Calculated properties

- trigonal Tl2ZrF6 (space group P-3m1), +3% biaxial strain parallel to (0001), zero out-of-plane strain: vdW-DF2 energy relative to the unstrained cell 7.818 meV/atom, mean in-plane stress, positive in tension 2.189 GPa
- triclinic AgBi3S6 (space group P-1), uniaxial strain ∥ [010]: +1.6%, transverse dimensions constant: PET-OMat-S (machine-learned potential) energy relative to the unstrained cell 1.927 meV/atom, uniaxial stress, positive in tension 1.510 GPa
- cubic TaIrSi (space group F-43m), uniaxial strain ∥ [111]: -4.5%, transverse dimensions constant: r2SCAN meta-GGA energy relative to the unstrained cell 45.76 meV/atom, uniaxial stress, positive in tension -19.48 GPa
- rhombohedral ordered In0.5Ga0.5YN2 (space group R3m), +1.2% axial strain in the [11-20] direction: GGA-PBEsol energy relative to the unstrained cell 0.834 meV/atom, uniaxial stress, positive in tension 1.403 GPa
- Si3Se4 (space group Pbam), -1.6% uniaxial strain along [010]: GGA-PBEsol (remark: doubtful) energy relative to the unstrained cell 1.935 meV/atom
- tetragonal BaAg2Si2 (space group I4/mmm), +2% (110) biaxial strain: PET-OMat-S (machine-learned potential) energy relative to the unstrained cell 5.770 meV/atom, mean in-plane stress, positive in tension 2.076 GPa
- triclinic CsSiS3 (space group P-1), +1.5% axial strain in the [100] direction: PET-OMat-S (machine-learned potential) energy relative to the unstrained cell 1.418 meV/atom, uniaxial stress, positive in tension 1.019 GPa
- c-boron monophosphide, uniaxial strain ∥ [110]: +2%, transverse dimensions constant: r2SCAN+D3(BJ)-ATM energy relative to the unstrained cell 5.851 meV/atom, uniaxial stress, positive in tension 7.941 GPa
- wurtzite InP (space group P63mc), -0.75% uniaxial strain along [1-100]: WC energy relative to the unstrained cell 0.419 meV/atom, uniaxial stress, positive in tension -0.660 GPa
- monoclinic ordered Cs0.4Li0.6At (space group C2/m), +2.4% (100) biaxial strain: optB88-vdW energy relative to the unstrained cell 2.593 meV/atom, mean in-plane stress, positive in tension 0.380 GPa
- rhombohedral NaFeS3 (space group R-3), -2% (0001) biaxial strain: r2SCAN meta-GGA energy relative to the unstrained cell 6.890 meV/atom, mean in-plane stress, positive in tension -2.930 GPa
- orthorhombic ordered HgSe0.75S0.25 (space group Amm2), -3% axial strain in the [010] direction: AM05 energy relative to the unstrained cell 2.725 meV/atom, uniaxial stress, positive in tension -1.001 GPa